1. interstitial H near the interface of nitrided SiO2 on Si0.75Ge0.25(110) strained to Si, 9.5 Å inside the Si0.75Ge0.25 from interface no. 1, bonded to 2 Si for the +1 charge state, to 1 Si for the -1 charge state: HSE (remark: one site in one model) net spin moment (charge state +1) 0.00 μB, length of the H atom's shortest bond, to Si (charge state +1) 1.598 Å, intrinsic atomic orbital (IAO) charge of the H atom (charge state +1) -0.14 e
2. Si dangling bond (backed by three N) with P in place of the Si near the interface of SiO2 on Si3N4 (model 2), in the amorphous Si3N4, 2.3 Å away from interface 1: HSE (remark: one site in one model; the defect moves or rebonds away from this site; its depth differs with its charge) net spin moment (charge state -2) 0.00 μB, length of the P atom's shortest bond, to H (charge state -2) 1.405 Å, intrinsic atomic orbital (IAO) charge of the P atom (charge state -2) 0.71 e
3. an extra Co atom in silicon-rich hydrogenated amorphous silicon nitride (SiN:H) with 13% H, charge +2, mean over cells' lowest sites: r²SCAN (remark: the glass is a bond-switching model; charge or spin leaves the guest in some cells) net spin moment 2 μB
4. an O vacancy with added N near the interface of Si4O5N2 on Si(001), 0.3 Å into the amorphous Si4O5N2 from interface 1: HSE (remark: one site in one model) net spin moment (charge state -1) 0.00 μB, length of the N atom's shortest bond, to Si (charge state -1) 1.616 Å, intrinsic atomic orbital (IAO) charge of the N atom (charge state -1) -1.18 e
5. an extra Y atom in hydrogenated amorphous silicon, with 10% H, charge +2, mean over cells' lowest sites: r²SCAN (remark: a learned potential made the glass; charge or spin leaves the guest in some cells) net spin moment 1 μB
6. a C vacancy with added H near the interface of SiO2 on the polar faces of 4H-SiC, 3.8 Å into the 4H-SiC from interface 1, the Si face, (0001), of 4H-SiC against SiO2: HSE (remark: one site in one model) net spin moment (charge state 0) 1 μB, length of the H atom's shortest bond, to Si (charge state 0) 1.470 Å, intrinsic atomic orbital (IAO) charge of the H atom (charge state 0) -0.14 e, largest Hirshfeld spin of one atom, on Si (charge state 0) 0.34 μB
7. interstitial H in the near-interface region of the Al2O3/Al0.25Ga0.75N(0001) system, amorphous Al2O3 side of interface 1, 5.1 Å in, Al0.25Ga0.75N Ga face (0001), bonds to 1 O when q = +1, to 2 Al when q = -1: HSE (remark: one site in one model; the H stays a proton, with its electrons on the stack's own atoms) net spin moment (charge state 0) 1 μB, length of the H atom's shortest bond, to O (charge state 0) 1.030 Å, intrinsic atomic orbital (IAO) charge of the H atom (charge state 0) 0.29 e, largest Hirshfeld spin of one atom, on Al (charge state 0) 0.30 μB
8. N_O near the a-SiO2/a-InGaZnO4 interface, 0.3 Å from interface 1 in a-SiO2, coordinated by 1 In, 1 Si and 1 Zn: HSE (remark: one site in one model) net spin moment (charge state -1) 0.00 μB, length of the N atom's shortest bond, to Si (charge state -1) 1.740 Å, intrinsic atomic orbital (IAO) charge of the N atom (charge state -1) -1.17 e
9. near-interface nitrogen vacancy in a-Al2O3/a-Si3N4, layer: amorphous Si3N4, distance from interface 2: 4.1 Å, bonded atoms: 2 Si: HSE (remark: one site in one model; its rebonding leaves an atom further out short of a bond) net spin moment (charge state +2) 1 μB, shortest distance across the vacancy, Si-Si (charge state +2) 3.14 Å, largest Hirshfeld spin of one atom, on Si (charge state +2) 0.26 μB
10. one Ne atom on free-standing graphene with a divacancy whose 4 rim atoms are replaced by N, in its physisorption well: r2SCAN+rVV10 net spin moment 0.00 μB
11. interstitial H near the interface of orthorhombic HfO2(100) on amorphous SiO2, 0.9 Å into the amorphous SiO2 from interface 1, bonded to 1 O at charge +1, bonded to 1 Si at charge -1: HSE (remark: one site in one model; the H stays a proton, with its electrons on the stack's own atoms) net spin moment (charge state 0) 1 μB, length of the H atom's shortest bond, to O (charge state 0) 1.009 Å, intrinsic atomic orbital (IAO) charge of the H atom (charge state 0) 0.40 e, largest Hirshfeld spin of one atom, on Hf (charge state 0) 0.37 μB
12. a Si dangling bond (backed by three O) with added SH near the interface of SiO2 on Si0.5Ge0.5(001) strained to Si, 3.2 Å into the amorphous SiO2 from interface 2: HSE (remark: one site in one model; its depth differs with its charge) net spin moment (charge state 0) 0.00 μB
13. interstitial H in the near-interface region of the HfO2/GaN(0001) system, 1.1 Å into the amorphous HfO2 from interface 1, the Ga face, (0001), of GaN against HfO2, bonded to 1 O at charge +1, bonded to 1 Ga + 1 Hf at charge -1: HSE (remark: one site in one model; its depth differs with its charge) net spin moment (charge state -1) 0.00 μB, length of the H atom's shortest bond, to Ga (charge state -1) 1.851 Å, intrinsic atomic orbital (IAO) charge of the H atom (charge state -1) -0.23 e
14. N-decorated O vacancy near the interface of amorphous HfO2 on amorphous InGa3Zn2O8, in the amorphous InGa3Zn2O8, 1.4 Å away from interface 1: HSE (remark: one site in one model; the passivant doesn't stay bonded at the defect; its depth differs with its charge) net spin moment (charge state +5) 0.00 μB, length of the N atom's shortest bond, to O (charge state +5) 1.202 Å, intrinsic atomic orbital (IAO) charge of the N atom (charge state +5) 0.32 e
15. Ga_Hf near the a-HfO2/a-In3GaZn2O8 interface, layer: amorphous In3GaZn2O8, distance from interface 1: 0.1 Å, bonded atoms: 6 O: HSE (remark: one site in one model) net spin moment (charge state -1) 0.00 μB, length of the Ga atom's shortest bond, to O (charge state -1) 1.860 Å, intrinsic atomic orbital (IAO) charge of the Ga atom (charge state -1) 1.02 e
16. interstitial oxygen near the Si(001)/SiO2 interface (model 3), amorphous SiO2 layer, 2.4 Å away from interface 1, bonded to 2 silicon atom(s) when the charge is 0 and 2 when it is -2: HSE (remark: one site in one model; the defect moves or rebonds away from this site) net spin moment (charge state 0) 0.00 μB, length of the O atom's shortest bond, to Si (charge state 0) 1.614 Å, intrinsic atomic orbital (IAO) charge of the O atom (charge state 0) -0.93 e
17. near-interface oxygen vacancy in the Al2O3/In-terminated InP(001) stack, 1.1 Å into the amorphous Al2O3 from interface 1, the upper cation-terminated (001) face of InP against Al2O3, at a site bonded to 2 Al + 1 In: HSE (remark: one site in one model) net spin moment (charge state +1) 1 μB, shortest distance across the vacancy, Al-In (charge state +1) 4.04 Å, largest Hirshfeld spin of one atom, on In (charge state +1) 0.43 μB
18. V_As near the In0.5Ga0.5P/GaAs(001) interface, with the In0.5Ga0.5P pseudomorphic, 7.7 Å deep in GaAs, measured from interface 1, 4-fold coordinated by Ga: HSE (remark: one site in one model) net spin moment (charge state -1) 0.00 μB, shortest distance across the vacancy, Ga-Ga (charge state -1) 2.80 Å
19. one Br atom on freestanding h-BN monolayer with a Stone–Thrower–Wales defect, site reached on arriving from below, the relaxed defect's two sides being inequivalent and one designated upper: HSE06-D3(BJ) on r2SCAN+rVV10 geometries (remark: bonds of the sheet break open; new bonds form within the sheet; the atom heals the defect) net spin moment 1 μB, calculated gap between the filled and empty levels at Γ (in a periodic sheet of 72 atoms) 1.68 eV
20. interstitial H near the interface of orthorhombic Hf0.5Zr0.5O2(100) on amorphous Al2O3, 1.4 Å into the orthorhombic Hf0.5Zr0.5O2 from interface 1, bonded to 1 O + 1 Zr at charge +1, bonded to 2 Hf + 1 Zr at charge -2: HSE (remark: one site in one model) net spin moment (charge state +1) 0.00 μB, length of the H atom's shortest bond, to O (charge state +1) 1.006 Å, intrinsic atomic orbital (IAO) charge of the H atom (charge state +1) 0.35 e
21. one F atom on free-standing monolayer h-BN with a Stone-Wales defect, the relaxed defect's two sides differ, and one is called the upper, where it lands from above: rev-vdW-DF2 on r2SCAN+rVV10 geometries (remark: the atom heals the defect) net spin moment 1 μB
22. one Se atom on free-standing graphene with a 21.8° tilt boundary of pentagons and heptagons, at the transition state for passing through: r2SCAN+rVV10 (remark: bonds of the sheet break open) net spin moment 0.00 μB
23. interstitial hydrogen close to the interface of o-Hf0.5Zr0.5O2(100) with amorphous SiO2, depth of 6.4 Å in amorphous SiO2 from interface 1, 1 O neighbor(s) in charge state +1, 1 Si neighbor(s) in charge state -1: HSE (remark: one site in one model; its depth differs with its charge) net spin moment (charge state -1) 0.00 μB, length of the H atom's shortest bond, to Si (charge state -1) 1.491 Å, intrinsic atomic orbital (IAO) charge of the H atom (charge state -1) -0.23 e
24. V_O near the a-Al2O3/1L-MoS2 interface, layer: amorphous Al2O3, distance from interface 1: 6.2 Å, bonded atoms: 3 Al: HSE06+D3(BJ) (remark: one site in one model) net spin moment (charge state 0) 0.00 μB, shortest distance across the vacancy, Al-Al (charge state 0) 2.81 Å